DFT results

Compound & Space group & System & Theory & Calculated direct band gap [eV] \\
\hline
Ti$_{3}$Si$_{4}$C$_{7}$ & #160 & at 1.5 GPa & DFT-PBEsol & 1.159 \\